First-principles data

PBEsol predicts that CoIrGe₂ in Pmn2₁, no. 31 has a mean density of states in a window of roughly ±0.4 eV centred on EF of 0.764 states/eV per atom, a Voigt–Reuss–Hill shear modulus of 56.48 GPa, a VRH Young's modulus of 152.5 GPa, a maximum phonon frequency at Γ (simulation cell) of 288.2 cm^-1, a ΔE_mix vs. Pnma CoGe and Pnma IrGe of 15.17 meV/atom and a Poisson's ratio (Voigt–Reuss–Hill average) of 0.350. PBEsol gives CaCo₂B₂O in I4/mmm, no. 139 a mean density of states in a window of roughly ±0.4 eV centred on EF of 0.240 states/eV per atom and a maximum phonon frequency at Γ (simulation cell) of 652.7 cm^-1. LDA gives Ta₅TiN₆ in Imm2, no. 44 a mean density of states in a window of roughly ±0.4 eV centred on EF of 0.133 states/eV per atom. r2SCAN+D3(BJ) predicts that Zr₃S₂ in I4/mmm, no. 139 has a mean density of states in a window of roughly ±0.4 eV centred on EF of 0.470 states/eV per atom and a maximum phonon frequency at Γ (simulation cell) of 328.5 cm^-1. r²SCAN gives Ti₂Al₅Ag in Amm2, no. 38 a mean density of states in a window of roughly ±0.4 eV centred on EF of 0.459 states/eV per atom, a DOS spin polarization near EF of 2.11 %, a maximum phonon frequency at Γ (simulation cell) of 362.9 cm^-1, a largest atomic spin magnetic moment of 0.352 μ_B and a ΔE_mix vs. P63/mmc TiAg₃ and P63/mmc TiAl₃ of -36.43 meV/atom. PBEsol predicts that Ba₃Ti₂S₆ in I4/mmm, no. 139 has a mean density of states in a window of roughly ±0.4 eV centred on EF of 0.622 states/eV per atom, a DOS spin polarization near EF of 8.18 % and a largest atomic spin magnetic moment of 0.095 μ_B. HSE12s gives SrMg₄ in Fmmm, no. 69 a mean density of states in a window of roughly ±0.4 eV centred on EF of 0.569 states/eV per atom. PBEsol predicts that Ir₂Pd₃ in C2/m, no. 12 has a mean density of states in a window of roughly ±0.4 eV centred on EF of 1.253 states/eV per atom. revTPSS gives MnVCo₆Al₄ in I4/mmm, no. 139 a mean density of states in a window of roughly ±0.4 eV centred on EF of 0.508 states/eV per atom, a DOS spin polarization near EF of 49.26 % and a largest atomic spin magnetic moment of 2.939 μ_B. r2SCAN+rVV10 predicts that RuPd₂NiGe₂ in P4̄m2, no. 115 has a mean density of states in a window of roughly ±0.4 eV centred on EF of 0.768 states/eV per atom. OFR2 gives Co₆Zn₃Si₂Ge in Cmmm, no. 65 (under biaxial strain of +2% in the (001) plane) a mean density of states in a window of roughly ±0.4 eV centred on EF of 0.562 states/eV per atom, a strain energy of 2.289 meV/atom and an average in-plane stress (tensile positive) of 2.982 GPa. WC gives TaNbPt8 in P4/m a mean density of states in a window of roughly ±0.4 eV centred on EF of 0.996 states/eV per atom. vdW-DF-C09 gives Mg₃Sc₆Hf₂Ti in Cmmm, no. 65 a mean density of states in a window of roughly ±0.4 eV centred on EF of 1.091 states/eV per atom. PBEsol gives Ti₃ZnIn₂ in P4/mmm, no. 123 a mean density of states in a window of roughly ±0.4 eV centred on EF of 0.931 states/eV per atom and a maximum phonon frequency at Γ (simulation cell) of 269.2 cm^-1. r²SCAN gives La₄YSi₂O₁₂ in Cm, no. 8 a mean density of states in a window of roughly ±0.4 eV centred on EF of 0.566 states/eV per atom and a maximum phonon frequency at Γ (simulation cell) of 704.6 cm^-1. HSE06 gives iron digermanide (FeGe₂) in Fmmm, no. 69 a mean density of states in a window of roughly ±0.4 eV centred on EF of 0.198 states/eV per atom and a largest atomic spin magnetic moment of 2.696 μ_B. When FeGe2 (I4/mcm) is measured, the ordered moment is 1 μB (for Fe, 4.2 K, approximate). HSE06 gives ZrTi₂CdIn₂ in I4/mmm, no. 139 a mean density of states in a window of roughly ±0.4 eV centred on EF of 0.633 states/eV per atom. HSE06 gives Ca₂LaAl₉ in R3̄m, no. 166 a mean density of states in a window of roughly ±0.4 eV centred on EF of 0.377 states/eV per atom. r²SCAN gives Ta₅NbTe₆ in P6̄2m, no. 189 a mean density of states in a window of roughly ±0.4 eV centred on EF of 0.649 states/eV per atom, a maximum phonon frequency at Γ (simulation cell) of 217.8 cm^-1 and a ΔE_mix vs. P6̄m2 NbTe and P6̄m2 TaTe of -3.243 meV/atom. mBEEF gives TaNbCo6Al4 in I4/mmm (-0.75% biaxial strain in the (001) plane) a mean density of states in a window of roughly ±0.4 eV centred on EF of 0.471 states/eV per atom. r²SCAN predicts that TiNbSi₄ in P1̄, no. 2 has a mean density of states in a window of roughly ±0.4 eV centred on EF of 0.393 states/eV per atom, a maximum phonon frequency at Γ (simulation cell) of 460.6 cm^-1 and a ΔE_mix vs. Cmcm NbSi₂ and Cmcm TiSi₂ of 5.383 meV/atom. revTPSS gives yttrium monosilicide (YSi) in P2₁/m, no. 11 a mean density of states in a window of roughly ±0.4 eV centred on EF of 0.533 states/eV per atom. PBEsol predicts that Ta2TiCN2 in Ama2 has a mean density of states in a window of roughly ±0.4 eV centred on EF of 0.399 states/eV per atom, a Voigt–Reuss–Hill shear modulus of 130.4 GPa, a VRH Young's modulus of 338.7 GPa, a Poisson's ratio (Voigt–Reuss–Hill average) of 0.299, a vL (polycrystal) of 6.364 km/s and a transverse sound velocity vt of the polycrystalline aggregate of 3.409 km/s. r²SCAN predicts that ZrSc in Pbcm, no. 57 ((2,2) superlattice) has a mean density of states in a window of roughly ±0.4 eV centred on EF of 1.201 states/eV per atom.